{"formula": "YAuO2", "sg": "R-3m", "case": "(11-20) surface, 12.4 Å film", "xc": "HISS", "remark": "doubtful: it includes the strain energy of another functional's geometry", "surface energy per unit area [J m-2]": 1.05}